First-principles data

## Cs₂SrCaBr₆ in Fm3̄m
PBEsol results
enthalpy of formation: -2.1 eV per atom

## CuAu-ordered CuAlS₂
r2SCAN results
cell length a: 3.709 Å
lattice parameter c: 5.325 Å
density: 3.505 g/cm³
⟨dNN⟩: 2.279 Å
mean Cu–neighbor distance (4 nearest neighbors): 2.292 Å
experimental value: CuAlS2 (chalcopyrite, I-42d): density 3.47 g/cm³

## NiAgIn₄ in P4/mmm
SevenNet-0 (machine-learned potential) results
remark: without LO-TO splitting
highest-frequency Γ mode without LO–TO splitting: 168 cm-1

## HfRh2Zn in P4/mmm
r2SCAN results
calculated band gap: 0.0 eV

## LaNiCuZn in R3m
PBEsol results
mean atomic volume: 18 Å3/atom

## Be₄SeTe₃ in P4̄m2, external pressure of 2 GPa
LDA results
lowest zone-center optical phonon frequency (negative if imaginary): 77.87 cm-1

## Li2Zn2AsP in Cm, +1.2% uniaxial strain along [100]
SevenNet-l3i5 (machine-learned potential) results
energy relative to the unstrained structure: 0.621 meV/atom
uniaxial stress (+ tensile, − compressive): 1.032 GPa

## Ti₄MoWC₄ in Pm, +1.5% biaxial strain in (001), no Poisson relaxation
r²SCAN+rVV10 results
electronic DOS in a window of about ±0.2 eV centered on the Fermi energy: 0.303 states/eV per atom

## GdGa₃O₆ in R3
r2SCAN results
enthalpy of formation: -2.4 eV per atom

## Ti₂MoPd in P4/mmm
rev-vdW-DF2 results
mean atomic volume: 16 Å3/atom

## FeCu₃Si₆N₆ in P3̄1m
r²SCAN-L results
mean atomic volume: 20 Å3/atom

## Zn₂Sn₂Bi₂PAs in P1
HSE06 results
remark: doubtful: it includes the strain energy of another functional's geometry
enthalpy of formation: -0.1 eV per atom